Calculated properties

- zinc-blende CoN, at p = 6 GPa: AM05 electronic density of states near the Fermi level (within about 0.2 eV) 0.687 states/eV per atom, average electron speed at the Fermi level 5.164 10⁵ m/s
- CuGaRhTi [F-43m, cubic]: DFT (PBEsol) calculated electronic band gap 0.00 eV
- FeSi [Pm-3m], +1% biaxial strain in the (111) plane: DFT (r2SCAN) wavenumber of the lowest-lying optical phonon at the Brillouin zone centre (negative if imaginary) 313.7 cm^-1
- SiSrZn [P63/mmc, hexagonal]: SCAN electronic density of states near the Fermi level (within about 0.2 eV) 0.211 states/eV per atom